DFT results

With rev-vdW-DF2, we obtain for RhF2 adsorbed on Al/Rh-terminated RhAl(110) precovered with 5.9 Al(CH3) per nm² (1.01 nm² cell) (remark: the layer rearranges into a higher form than its reference, and a lower one may exist) a shortest Rh_ads–Rh_surf distance of 2.80 angstrom, a nearest surface Al distance from adsorbate Rh of 2.88 angstrom, a nearest surface Al distance from adsorbate F of 1.82 angstrom and a d_max(Rh-F) within the adsorbate of 2.07 angstrom.

Calculations on Rh(cod)Cp adsorbed on Rh(211) precovered with 7.9 O per nm² (1.78 nm² cell, cod: 1,5-cyclooctadiene) with rev-vdW-DF2 yield a shortest Rh_ads–Rh_surf distance of 2.63 angstrom, a nearest surface Rh distance from adsorbate C of 2.05 angstrom, a d_max(Rh-C) within the adsorbate of 2.30 angstrom and a length of the longest C-C bond within the adsorbed species of 1.54 angstrom.